First-principles data

Ni on a Co site at the Σ5 (310)[001] symmetric tilt grain boundary of CaF2-type CoSi2, one impurity atom per 0.89 nm² | PBEsol (remark: not checked against measurements) | E_seg,min (from a substitutional site in bulk CoSi2, negative if bound): -0.13 eV